Simulation summary

We ran DFT (LDA) on the point defect Ga(Zn) in antiperovskite Ni3ZnC (sublattice concentration 1/8) (remark: doubtful: it includes the strain energy of another functional's geometry) and found that its substitution energy is -0.38 eV.

We ran HISS on CaHfO3(11-20) (space group R-3, rhombohedral) (11.0 Å thick film) and found that its calculated smallest direct gap is 6.050 eV.

When Zn2OS (space group I-42d, tetragonal) is calculated with DFT-PBEsol, the bulk modulus is 106 GPa.

When EuIn2Ir4Ge4 (space group I-42m, tetragonal) is calculated with DFT (r2SCAN), the volume is 19.1 Å³ per atom.

We ran GW (G0W0 from PBEsol) on RbGeO6I (space group P312, trigonal) and found that its calculated widest gap near the Fermi level is 5.308 eV and its calculated gap between filled and empty levels is 5.308 eV.

When a neutral Ca-on-Sr antisite in SrCaHgP2 (space group Cmc21) (30-atom cell) is calculated with SCAN0, the calculated widest gap near the Fermi level is 1.883 eV and the calculated gap between filled and empty levels is 1.883 eV.

When V5Mo (space group Cmmm, orthorhombic) is calculated with HISS (remark: doubtful: it relaxed to a cell whose proportions differ from the given one's by over 8%), the volume is 13.4 Å³ per atom.

When WAl12 (space group Im-3) is calculated with r2SCAN-L, the density of states within about 0.4 eV of the Fermi level is 0.333 states/eV per atom.

When ScRh2Si2 (space group I4/mmm, tetragonal) is calculated with DFT (LDA), the volume is 14.9 Å³ per atom.

When Mg2Au2Ag (space group P4/mbm) is calculated with DFT-PBEsol, the density of states within about 0.4 eV of the Fermi level is 0.304 states/eV per atom.

When Hf2Zr2NbN5(110) (space group I4mm, tetragonal) (6.7 Å thick film) is calculated with DFT (r2SCAN), the density of states within about 0.2 eV of the Fermi level is 0.281 states/eV per atom.

When SrMg2O3(100) (space group Immm, orthorhombic) (8.3 Å thick film) is calculated with r2SCAN+D3(BJ)-ATM, the ionization energy is 4.38 eV.

When Cu2ZrSe3 (space group P2_1/m, monoclinic) is calculated with mBEEF, the electron effective mass is 0.61 electron masses.

When a sheet of InSiS3 (space group C2/m) (1 layer) is calculated with rev-vdW-DF2, the cleavage energy is 0.29 J/m².

When Na2FeSe2 (space group Ibam, orthorhombic) is calculated with MN15-L (remark: not the ground state), the calculated widest gap near the Fermi level is 0.906 eV and the calculated gap between filled and empty levels is 0.906 eV.

When the (100) surface of KBH4 (space group P42/nmc) (4.6 Å film) is calculated with DFT (LDA), the ionization energy is 6.81 eV.